DFT results

We ran a collision-limit estimate on PBE0-D3(BJ) on the gas-phase reaction VCl3Br → VCl3 + Br (remark: not checked against measurements) and found that its upper limit of log10 k∞ (k∞ in s⁻¹) at 200 °C is -8.8, its upper limit of log10 k∞ (k∞ in s⁻¹) at 300 °C is -4.4 and its upper limit of log10 k∞ (k∞ in s⁻¹) at 400 °C is -1.3.

When Al(CH3)2* + RuCl4* → Al(CH3)2Cl* + RuCl3* on Ru(0001) is calculated with harmonic transition-state theory on optB88-vdW//rev-vdW-DF2 (remark: the same calculation in rev-vdW-DF2 missed its lab check on barriers; only an estimate, as no saddle converged), the log10 of the forward reaction rate per site in s⁻¹ at unit coverages and 200 °C is 7.7, the log10 of the forward reaction rate per site in s⁻¹ at unit coverages and 300 °C is 8.5, the log10 of the forward reaction rate per site in s⁻¹ at unit coverages and 400 °C is 9.1 and the log10 kb (s⁻¹ per site, unit coverages) at 300 °C is 11.6.

When a vacancy of O next to a vacancy of Zn in wurtzite ZnO [P63mc] (in its lowest form at each charge) is calculated with DD-r2SCAN (remark: not checked against measurements), the Ω_rel at q = 0 is 7.9 Å³, the biaxial strain coefficient of the formation energy, (001) plane, tensile strain positive, charge state q = 0 is -97 meV/% and the slope of defect formation energy vs. axial tensile strain, uniaxial stress in the [100] direction, q = 0 is -26 meV/%.

When gaseous Rh(thd)(CO)2⁺ (doublet, cation of: dicarbonyl(2,2,6,6-tetramethyl-3,5-heptanedionato)rhodium) is calculated with ωB97X-D3(BJ), the distance between the central Rh atom and a coordinating O atom is 1.964 Å, the distance between the central Rh atom and a coordinating C atom is 1.983 Å, the angle between two Rh–C bonds is 95 degrees, the narrowest C–Rh–O angle is 86 degrees, the θ_max(C–Rh–O) is 179 degrees and the angle between two Rh–O bonds is 92 degrees.